Simulation summary

| crystal | symmetry | case | functional | remark | lattice constant c [Å] |
|---|---|---|---|---|---|
| nickel aluminum germanide (Ni$_5$Al$_2$Ge) | C2/m | substitutional arsenic impurity at the germanium site, site fraction 1/4 | r2SCAN meta-GGA | doubtful | 7.187 |